| Formula | Symmetry | Case | Functional | Remark | Specific surface energy [J/m2] |
|---|---|---|---|---|---|
| Al2W3N6 | Cmcm | (001) surface | DFT-r2SCAN | - | 1.99 |
| Be4HgZnP4 | P-4m2 | (101) surface | DFT-r2SCAN | perhaps lowered by a distortion | 0.51 |
| HgSiS₂F₆(101) | P-1 | - | DFT-r2SCAN | perhaps lowered by a distortion | 0.23 |
| HfNbMn₃Fe(21-30) | P6₃mc | - | DFT-r2SCAN | - | 2.40 |